First-principles data

With rev-vdW-DF2, we obtain for MoH(CO)3* → Mo(CO)3* + H* on Mo(110) (remark: this method puts whole depositions too far uphill) a reaction energy at infinite separation of the adsorbed species of -0.50 eV.
With r2SCAN+rVV10//rev-vdW-DF2, we obtain for C2H6* → C2H5* + H* on Ru(10-11) (remark: not checked against measurements) a reaction energy at infinite separation of the adsorbed species of -0.65 eV.